DFT results

## HfO2 (hafnium oxide) [Pca21], (Si_Hf–Mg_Hf) defect complex, charge -1, spin 1/2, about C1 symmetry, nucleus: O with 1 Si at 1.75 Å and 1 Hf at 2.44 Å, with the most spin
r2SCAN on HSE06 geometries results
remark: this charge is never the stable one; the electron may be partly the host's own
¹⁷O quadrupole coupling constant: -10.3 MHz
atomic spin population (Voronoi partitioning): 0.692 electrons

## alpha-Al2O3 [R-3c], N on O's site next to interstitial Cu, charge +3, spin 3/2, about C1 symmetry, nucleus: O with 4 Al at 1.90 to 2.13 Å and 1 Cu at 1.92 Å, 2.74 Å from the atom with the most spin, mean of 2 alike
hybrid DFT (HSE06) results
remark: the sign means little, as η is near 1
¹⁷O quadrupole coupling constant: -3.05 MHz
asymmetry parameter of the electric-field-gradient (EFG) tensor: 0.93

## tetragonal O3SrTi [I4/mcm], point defect Au_Ti, charge 0, spin 1/2, about C1 symmetry, nucleus: O with 1 Au at 1.98 Å, 1 Ti at 2.00 Å and 3 Sr at 2.59 to 2.84 Å, 1.98 Å from the atom with the most spin, mean of 2 alike
r2SCAN on HSE06 geometries results
remark: this charge is never the stable one; some of the distortion may be the host's own
¹⁷O quadrupole coupling constant: -8.73 MHz
atomic spin population (Voronoi partitioning): 0.025 electrons

## monoclinic O2Zr [P21/c], (Nb_Zr–Ga_Zr) defect complex, charge +1, spin 1/2, about C1 symmetry, nucleus: O with 1 Ga at 1.91 Å and 2 Zr at 2.04 to 2.15 Å, 2.74 Å from the atom with the most spin
r2SCAN on HSE06 geometries results
remark: a lower, rearranged state exists
¹⁷O quadrupole coupling constant: -2.17 MHz
atomic spin population (Voronoi partitioning): 0.036 electrons

## HfZrO4 [Pc], Al on Zr's site next to Sc on Hf's site, polar orthorhombic phase, Hf and Zr in alternate (001) planes, charge -1, spin 1/2, about C1 symmetry, nucleus: O with 2 Zr at 2.01 to 2.26 Å and 1 Hf at 2.13 Å, 2.63 Å from the atom with the most spin
r2SCAN on HSE06 geometries results
remark: this charge is never the stable one
¹⁷O quadrupole coupling constant: 1.64 MHz
atomic spin population (Voronoi partitioning): 0.074 electrons

## monoclinic Ga2O3, (Ge_Ga–Fe_Ga) defect complex, charge 0, spin 2, on the Ga site with 4 O at a mean 1.84 Å and the Ga site with 6 O at a mean 2.00 Å, about C1 symmetry, nucleus: O with 3 Ga at 1.84 to 2.02 Å and 1 Fe at 2.19 Å, 2.19 Å from the atom with the most spin
hybrid DFT (HSE06) results
remark: the sign means little, as η is near 1
¹⁷O quadrupole coupling constant: 3.37 MHz
asymmetry parameter of the electric-field-gradient (EFG) tensor: 0.94

## rock-salt MgO, (H_i–B_Mg) defect complex, charge +1, spin 1/2, about Cs symmetry, nucleus: O with 1 B at 1.51 Å and 5 Mg at 2.10 to 2.38 Å, 1.51 Å from the atom with the most spin, mean of 2 alike
r2SCAN on HSE06 geometries results
remark: this charge is never the stable one
¹⁷O quadrupole coupling constant: -4.33 MHz
atomic spin population (Voronoi partitioning): 0.055 electrons

## cubic O3Y2 [Ia-3], point defect Si_Y, charge 0, spin 1/2, on the Y site with 6 O at a mean 2.28 Å, about C1 symmetry, nucleus: O with 4 Y at 2.21 to 2.30 Å, 4.17 Å from the atom with the most spin
r2SCAN on HSE06 geometries results
remark: this charge is never the stable one; the sign means little, as η is near 1
¹⁷O quadrupole coupling constant: 0.88 MHz

## hexagonal GeO2, (N_O–Al_Ge) defect complex, charge 0, spin 1, about C1 symmetry, nucleus: O with 2 Ge at 1.75 Å, 3.18 Å from the atom with the most spin
r2SCAN on HSE06 geometries results
¹⁷O quadrupole coupling constant: -7.09 MHz
atomic spin population (Voronoi partitioning): 0.011 electrons

## rutile O2Sn, point defect Mo_Sn, charge +1, spin 1/2, about D2h symmetry, nucleus: O with 1 Mo at 1.95 Å and 2 Sn at 2.15 Å, 1.95 Å from the atom with the most spin, mean of 2 alike
r2SCAN on HSE06 geometries results
¹⁷O quadrupole coupling constant: 3.53 MHz
atomic spin population (Voronoi partitioning): -0.012 electrons

## rutile TiO2 [P42/mnm], Cr on Ti's site, charge 0, spin 1, about C2 symmetry, nucleus: O with 1 Cr at 1.76 Å and 2 Ti at 2.09 Å, 1.76 Å from the atom with the most spin
r2SCAN on HSE06 geometries results
¹⁷O quadrupole coupling constant: 2.46 MHz
atomic spin population (Voronoi partitioning): -0.085 electrons

## hafnon (HfO4Si), (Y_Hf–F_O) defect complex, charge +1, spin 1/2, about Cs symmetry, nucleus: O with 1 Si at 1.60 Å and 2 Hf at 2.14 to 2.30 Å, 2.66 Å from the atom with the most spin, mean of 2 alike
hybrid DFT (HSE06) results
remark: the sign means little, as η is near 1
¹⁷O quadrupole coupling constant: -2.51 MHz
asymmetry parameter of the electric-field-gradient (EFG) tensor: 0.92

## InGaZnO4 (indium gallium zinc oxide) [P2/m], point defect W_In, Ga and Zn ordered in rows, charge +2, spin 1/2, on the In site with 6 O at a mean 2.19 Å, about Ci symmetry, nucleus: O with 1 W at 2.01 Å, 1 Zn at 2.06 Å and 2 In at 2.22 to 2.24 Å, 2.01 Å from the atom with the most spin, mean of 2 alike
r2SCAN on HSE06 geometries results
remark: sensitive to the k-mesh
¹⁷O quadrupole coupling constant: -0.82 MHz
atomic spin population (Voronoi partitioning): 0.041 electrons

## alpha-quartz O2Si [P3221], (Na_i–B_Si) defect complex, charge +1, spin 1/2, about C1 symmetry, nucleus: O with 2 Si at 1.60 to 1.62 Å, 2.5 Å from the atom with the most spin
r2SCAN on HSE06 geometries results
remark: not fully relaxed
¹⁷O quadrupole coupling constant: -4.47 MHz
atomic spin population (Voronoi partitioning): 0.081 electrons

## hexagonal La2O3 [P-3m1], N on O's site next to Sr on La's site, charge +3, spin 1/2, on the O site with 4 La at a mean 2.39 Å, about C1 symmetry, nucleus: O with 1 N at 1.35 Å, 1 Sr at 2.45 Å and 3 La at 2.52 to 3.26 Å, 1.35 Å from the atom with the most spin, mean of 2 alike
r2SCAN on HSE06 geometries results
¹⁷O quadrupole coupling constant: -12.1 MHz
atomic spin population (Voronoi partitioning): 0.190 electrons

## ZrSiO4 [I41/amd], N on O's site next to P on Si's site, charge -1, spin 1/2, about C1 symmetry, nucleus: O with 1 Si at 1.61 Å and 2 Zr at 2.19 to 2.21 Å, 2.21 Å from the atom with the most spin
PBEsol on HSE06 geometries results
remark: this charge is never the stable one; the sign means little, as η is near 1
¹⁷O quadrupole coupling constant: -2.42 MHz

## bixbyite In2O3 [Ia-3], Zr on In's site next to a vacancy of In, charge -1, spin 1/2, on the In site with 6 O at a mean 2.18 Å and the In site with 6 O at a mean 2.19 Å, about C1 symmetry, nucleus: O with 4 In at 2.16 to 2.22 Å, 2.66 Å from the atom with the most spin
PBEsol on HSE06 geometries results
remark: this charge is never the stable one; the sign means little, as η is near 1
¹⁷O quadrupole coupling constant: -1.29 MHz